Simulation summary

B2 HfPd; DFT (r2SCAN); absorptive part of the interband relative permittivity at 3 eV 3.1; absorptive part of the interband relative permittivity at 5 eV 13
La3Ru3Al (Cmcm); DFT (r2SCAN); absorptive part of the interband relative permittivity at 3 eV 17; absorptive part of the interband relative permittivity at 5 eV 7.1
TaCoSi (Pnma); DFT (r2SCAN); absorptive part of the interband relative permittivity at 3 eV 17; absorptive part of the interband relative permittivity at 5 eV 9.3
AcCd5 (P6/mmm); DFT (r2SCAN); absorptive part of the interband relative permittivity at 3 eV 11; absorptive part of the interband relative permittivity at 5 eV 2.8
NiPtTe2 (P3m1); r2SCAN+rVV10; absorptive part of the interband relative permittivity at 0.5 eV 20; absorptive part of the interband relative permittivity at 0.75 eV 19; absorptive part of the interband relative permittivity at 1 eV 23; absorptive part of the interband relative permittivity at 1.25 eV 31; absorptive part of the interband relative permittivity at 1.5 eV 25; absorptive part of the interband relative permittivity at 2 eV 17
Sr2Pt3InSi4 (P-4m2); DFT (r2SCAN); absorptive part of the interband relative permittivity at 0.5 eV 62; absorptive part of the interband relative permittivity at 0.75 eV 31; absorptive part of the interband relative permittivity at 1 eV 20; absorptive part of the interband relative permittivity at 1.25 eV 18; absorptive part of the interband relative permittivity at 1.5 eV 18; absorptive part of the interband relative permittivity at 2 eV 10
BiIn2Se4 (Imma); r2SCAN+rVV10; absorptive part of the interband relative permittivity at 3 eV 11; absorptive part of the interband relative permittivity at 5 eV 8.9
Sr2MgAg3Bi4 (P-4m2); r2SCAN+rVV10; absorptive part of the interband relative permittivity at 3 eV 16; absorptive part of the interband relative permittivity at 5 eV 6.2
HfWCr (Imma); DFT (r2SCAN); absorptive part of the interband relative permittivity at 0.5 eV 25; absorptive part of the interband relative permittivity at 0.75 eV 37; absorptive part of the interband relative permittivity at 1 eV 37; absorptive part of the interband relative permittivity at 1.25 eV 39; absorptive part of the interband relative permittivity at 1.5 eV 46; absorptive part of the interband relative permittivity at 2 eV 39
Ag2AuZn8 (C2/m); DFT (r2SCAN); absorptive part of the interband relative permittivity at 3 eV 9.8; absorptive part of the interband relative permittivity at 5 eV 2.9
Sr7Ca (Fm-3m); DFT (r2SCAN); absorptive part of the interband relative permittivity at 0.5 eV 43; absorptive part of the interband relative permittivity at 0.75 eV 32; absorptive part of the interband relative permittivity at 1 eV 21; absorptive part of the interband relative permittivity at 1.25 eV 17; absorptive part of the interband relative permittivity at 1.5 eV 12; absorptive part of the interband relative permittivity at 2 eV 5.1
Hf2CuAl3 (Cm); DFT (r2SCAN); absorptive part of the interband relative permittivity at 0.5 eV 51; absorptive part of the interband relative permittivity at 0.75 eV 36; absorptive part of the interband relative permittivity at 1 eV 30; absorptive part of the interband relative permittivity at 1.25 eV 23; absorptive part of the interband relative permittivity at 1.5 eV 20; absorptive part of the interband relative permittivity at 2 eV 19